Simulation summary

Calculations on neutral V_As in lautite (CuAsS) (#62) (24-atom simulation cell) with LDA yield a D(E) averaged from about 0.4 eV below to about 0.4 eV above EF of 0.302 states/eV per atom.
With PBE, we obtain for neutral N_i in orthorhombic TiIrO4 (#65) (24-atom simulation cell) a D(E) averaged from about 0.4 eV below to about 0.4 eV above EF of 0.329 states/eV per atom.
With GFN1-xTB (tight binding), we obtain for substitutional vanadium on the Mo site in hexagonal NbMoSe4 (#187) (1/4 substitution) (remark: doubtful: it relaxed to a cell whose proportions differ from the given one's by over 8%) a D(E) averaged from about 0.4 eV below to about 0.4 eV above EF of 0.769 states/eV per atom.
Calculations on Li4AgCuBi2 (R3m) with PBEsol yield a D(E) averaged from about 0.4 eV below to about 0.4 eV above EF of 0.082 states/eV per atom.
Calculations on trigonal In2Ga4N3As3 (#156) with PBE+D3(BJ) yield a D(E) averaged from about 0.4 eV below to about 0.4 eV above EF of 0.136 states/eV per atom.
Calculations on orthorhombic ordered Sn0.5Ge0.5 (#51) with LDA yield a D(E) averaged from about 0.4 eV below to about 0.4 eV above EF of 0.089 states/eV per atom.
Calculations on As substituting for Te in InGaTe2 (R-3m) (25% As) with r2SCAN yield a D(E) averaged from about 0.4 eV below to about 0.4 eV above EF of 0.283 states/eV per atom.
With PBEsol, we obtain for Cl_S in zirconium sulfocarbide MAX phase (#194) (doped with 12.5% chlorine) a D(E) averaged from about 0.4 eV below to about 0.4 eV above EF of 0.247 states/eV per atom.
Calculations on rhombohedral Hf2CN (#166) with PBEsol yield a D(E) averaged from about 0.4 eV below to about 0.4 eV above EF of 0.218 states/eV per atom.
With PBEsol, we obtain for Au_Pt in damiaoite (PtIn2) (1/8 substitution) a D(E) averaged from about 0.4 eV below to about 0.4 eV above EF of 0.405 states/eV per atom.
Calculations on neutral Vac_V in trigonal HfTiVN3 (#156) (24-atom simulation cell) with r2SCAN yield a D(E) averaged from about 0.4 eV below to about 0.4 eV above EF of 0.410 states/eV per atom.
Calculations on hexagonal MnPdGe (#189) with LDA (remark: doubtful) yield a D(E) averaged from about 0.4 eV below to about 0.4 eV above EF of 0.507 states/eV per atom.